{"formula": "(0001)-oriented hexagonal La2O3 with a hydroxylated surface carrying 10.0 OH sites per nm²", "case": "Cl atom (bonded to La of the surface; accepting 3 H bonds from O) of reacted Cl2 (split into 2 × Cl (on La)), at a coverage of 0.83/nm²", "xc": "r2SCAN ΔSCF on r2SCAN+rVV10 geometries", "remark": "not checked against measurements; one of several forms of this termination; the surface is metastable, as it has a lower form; other products may be lower", "ΔBE_initial(Cl 2p3/2) vs Cl bonded to Cl in gas-phase Cl2 [eV]": -5.01}
{"formula": "Si(100)-(2×1), with one H on each dimer atom", "case": "Cl atom (bonded to Mo; Cl-Mo 2.25 Å; one of 2 alike) of intact adsorbed MoOCl4, coverage 0.85 per nm²", "xc": "r2SCAN ΔSCF on r2SCAN+rVV10 geometries", "remark": "not checked against measurements; partly dissociated, with a bond stretched by over 18%; at best metastable, as a reacted form is lower; a bond of the surface opens", "initial-state contribution to the Cl 2p3/2 core-level shift relative to Cl bonded to Mo in gas-phase MoOCl4 [eV]": -1.23}
{"formula": "clean GaAs(110) surface", "case": "Cl atom (bonded to Ta; one of 5 alike) of intact adsorbed TaCl5, at a coverage of 0.74/nm²", "xc": "r2SCAN ΔSCF on r2SCAN+rVV10 geometries", "remark": "not checked against measurements", "initial-state term of the Cl 2p3/2 core-level binding-energy shift relative to Cl with an Ta neighbour in gaseous TaCl5, averaged over 5 such atoms [eV]": -0.16}